optB88-vdW run on tetragonal LaPdAsF (P4/nmm) finished: density of states within about 0.2 eV of the Fermi energy = 0.892 states/eV per atom
LAK run on hexagonal ScZr2Zn6 (P6/mmm) finished: density of states within about 0.2 eV of the Fermi energy = 0.574 states/eV per atom
HSE06 run on hexagonal Mg4IrNiIn2 (P-6m2) finished: density of states within about 0.2 eV of the Fermi energy = 0.449 states/eV per atom
r2SCAN+rVV10 run on orthorhombic Ca2RuNi2 (Immm) finished: density of states within about 0.2 eV of the Fermi energy = 0.811 states/eV per atom
r2SCAN run on monoclinic V2Ga3 (C2/m) finished: density of states within about 0.2 eV of the Fermi energy = 0.374 states/eV per atom
LDA run on Ga2NSb (Pmc21), +2.4% uniaxial strain along [100] finished: density of states within about 0.2 eV of the Fermi energy = 0.177 states/eV per atom
optB88-vdW run on trigonal Mo2S2SeTe (P3m1) finished: density of states within about 0.2 eV of the Fermi energy = 0.392 states/eV per atom
HSE12s run on Ta4WRu (P4/mmm) finished: density of states within about 0.2 eV of the Fermi energy = 0.400 states/eV per atom
r2SCAN+rVV10 run on tetragonal Si3CGe2 (I-4m2), -3.6% [110] uniaxial strain finished: density of states within about 0.2 eV of the Fermi energy = 0.059 states/eV per atom, strain energy Es = 10.27 meV atom⁻¹, σ (uniaxial, tension positive) = -5.153 GPa
r2SCAN run on Au4AgIn (C2/m) finished: density of states within about 0.2 eV of the Fermi energy = 0.292 states/eV per atom, unscreened plasma energy averaged over polarisation directions = 8.017 eV, direction-averaged ρλ = 9.856 10⁻¹⁶ Ω m²
r2SCAN run on trigonal NiCo2Sn2 (P3m1) finished: density of states within about 0.2 eV of the Fermi energy = 0.913 states/eV per atom, unscreened plasma energy averaged over polarisation directions = 3.622 eV, ab-plane unscreened plasma frequency = 4.010 eV, ωp ∥ c = 2.683 eV, direction-averaged ρλ = 12.28 10⁻¹⁶ Ω m², bulk resistivity × MFP, basal plane = 10.03 10⁻¹⁶ Ω m²
PBEsol run on CdZnSn2Bi4 (I-4), at 4.5 GPa finished: density of states within about 0.2 eV of the Fermi energy = 0.086 states/eV per atom
HISS+SOC run on rhombohedral Zr2CO (R-3m), +0.5% [0001] uniaxial strain finished: density of states within about 0.2 eV of the Fermi energy = 0.213 states/eV per atom, mean magnitude of the group velocity on the Fermi surface = 7.749 10⁵ m/s, strain energy Es = 0.320 meV atom⁻¹, σ (uniaxial, tension positive) = 1.633 GPa
HSE06 run on ScCu4Al (F-43m) finished: density of states within about 0.2 eV of the Fermi energy = 0.127 states/eV per atom
PBEsol run on rhombohedral Ta2BeNb3 (R-3m) finished: density of states within about 0.2 eV of the Fermi energy = 0.924 states/eV per atom
PBEsol+SOC run on tetragonal Ti3Mo2Rh (P4/mmm) finished: density of states within about 0.2 eV of the Fermi energy = 1.028 states/eV per atom